Calculated properties

According to r2SCAN shifted to the HSE06 gap, O$_{6}$Pb$_{3}$Te (R-3) has a real part of the refractive index at 589 nm with the electric field perpendicular to c of 2.35 and a real part of the refractive index for E ∥ c at 589 nm of 2.32.

At the r2SCAN+U+rVV10 level, (NH$_{4}$)$_{2}$Mn$_{3}$(P$_{2}$O$_{7}$)$_{2}$·2H$_{2}$O (P2$_{1}$/c) shows a Pugh's ductility index (B/G) of 2.59, a longitudinal speed of sound of 5.65 km/s, a shear wave velocity of 2.85 km/s, a mean sound speed of 3.20 km/s, a Debye temperature (Θ$_{D}$) of 447 K and a minimal lattice thermal conductivity (k$_{min}$) of 1.4 W m-1 K-1.